First-principles data

SrBaO2 in #123 by DFT (PBEsol) (remark: doubtful: the cell and its end members may not have kept one structure) => SrO–BaO mixing energy (Fm-3m endmembers as reference) 43.14 meV/atom
Ba3SrO4 in Pm-3m by PET-OMAD-S (machine-learned potential) (remark: doubtful: the cell and its end members may not have kept one structure) => SrO–BaO mixing energy (Fm-3m endmembers as reference) 36.47 meV/atom